| Compound | Space group | Case | Method | Remark | Result | experimental value |
|---|---|---|---|---|---|---|
| NaHS | Pmc21 | - | evGW0@r²SCAN | - | theoretical minimum direct band gap 6.080 eV | - |
| RbAu2PSe4 | I222 | +1.5% biaxial strain in the (001) plane | PBEsol | - | V/N 28.4 Å^3/atom | - |
| PdN2F14 | I4/m, #87 | biaxial ε_∥ = +1.5%, (001) plane | r²SCAN+D3(BJ) | - | V/N 12.5 Å^3/atom | - |
| TiAu | Pm-3m, #221 | using the WAu cell parameters | LDA | - | theoretical electronic band gap 0.00 eV | - |
| CoAg2Cu2 | I4/mmm, #139 | (001) biaxial strain, ε_∥ = +2%, ε_⊥ = 0 | mTASK | - | theoretical electronic band gap 0.00 eV | - |
| Ba3ZnAs2O | P4/mmm, #123 | - | optB88-vdW | - | directionally averaged hole effective mass (harmonic mean) 0.285 mₑ | - |
| C6H4F8N2O6 | P-1 | -0.8% biaxial strain in the (100) plane | HISS | doubtful | directionally averaged hole effective mass (harmonic mean) 5.746 mₑ | - |
| In7GaP5Sb3 | R3m, #160 | - | HSEsol | - | V/N 27.4 Å^3/atom | - |
| HfS2 | P63/mmc | - | rev-vdW-DF2 | - | V/N 21.9 Å^3/atom | - |
| KPN2 | Fd-3m, #227 | - | DD-r²SCANH | - | theoretical minimum direct band gap 4.927 eV | - |
| Fe2PtAlC | P4/mmm | - | PET-OMat-S (machine-learned potential) | - | shear modulus (VRH average) 63.89 GPa; polycrystalline Young's modulus (Hill) 170.7 GPa; c11 324.0 GPa; c12 124.8 GPa; c13 82.40 GPa; c33 337.0 GPa | - |
| rock salt NaCl | - | biaxial ε_∥ = +1.5%, (110) plane | HSE06@PBE | - | theoretical electronic band gap 6.33 eV | unstrained NaCl (rock-salt, Fm-3m): band gap = 8.5 eV (approximate) |
| CaSO | Imm2 | - | PBEsol | - | V/N 17.7 Å^3/atom | - |
| Ba2SnBi2 | Ibam, #72 | - | r2SCAN | - | calculated density 6.335 g/cm³; mean nearest-neighbor separation 3.323 Å; lattice parameter a 7.576 Å; b-axis length 14.87 Å; c lattice constant 7.551 Å; avg. NN distance at the Sn site (4 neighbors) 3.159 Å | - |
| Ca5PdCu4 | P4/mmm, #123 | - | LDA | - | density of states within about 0.2 eV of the Fermi energy 0.604 states/eV per atom | - |
| Hf2SnO | Fdd2, #43 | under 2 GPa | PBEsol | - | V/N 17.6 Å^3/atom | - |